Computed values

transition-state theory on r²SCAN+rVV10 run on clean Si(001)-2×1 covered by a two-atomic-layer Ge overlayer, reaction Si2H6(g) → SiH3* + SiH3* (dissociative adsorption; the two halves go to neighbouring atoms of two dimers in one row) at whichever two nearby dimer atoms give the lowest path (bare Ge and bare Ge), lateral cell area of 2.36 nm² (remark: this method missed its lab check on barriers) finished: base-10 logarithm of the rate constant (s⁻¹) at 800 °C, with the adsorbed state as the initial state = 7.5, base-10 logarithm of the rate constant (s⁻¹) at 1000 °C, with the adsorbed state as the initial state = 8.2
transition-state theory on HSE06-D3(BJ)//r²SCAN+rVV10 with a CCSD(T) cluster correction run on silanol-terminated SiO2(101) in the α-cristobalite structure, α_OH = 4.9 OH/nm² (single silanols only), reaction O-MoCl3(OH)* + H2O → O-MoCl2(OH)2* + HCl (co-reactant's ligand exchange; following O-H* + MoCl5 → O-MoCl4* + HCl and then O-MoCl4* + H2O → O-MoCl3(OH)* + HCl; the grafted Mo is bonded to one O of the surface), lateral cell area of 1.63 nm² (remark: r2SCAN+rVV10 missed its lab check on barriers; the products lie above the transition state) finished: base-10 logarithm of the rate constant (s⁻¹) at 400 °C, with the adsorbed state as the initial state = 4.9
transition-state theory on RPBE//r²SCAN+rVV10 run on clean silicon (001) 2×1 surface with SB steps of the rebonded type, reaction AsH2C(CH3)3(g) → AsHC(CH3)3* + H* (dissociative adsorption) at the two atoms of the upper terrace's last dimer (bare Si and bare Si), lateral cell area of 4.73 nm² (remark: r2SCAN+rVV10 missed its lab check on barriers; a bare dimer is flat rather than buckled in some state; other bonds change too; the steps were kept buckled, though a level form with spins is lower in some methods) finished: base-10 logarithm of the rate constant (s⁻¹) at 400 °C, with the adsorbed state as the initial state = 8.3, base-10 logarithm of the rate constant (s⁻¹) at 600 °C, with the adsorbed state as the initial state = 9.3, base-10 logarithm of the rate constant (s⁻¹) at 800 °C, with the adsorbed state as the initial state = 10.0, base-10 logarithm of the rate constant (s⁻¹) at 1000 °C, with the adsorbed state as the initial state = 10.4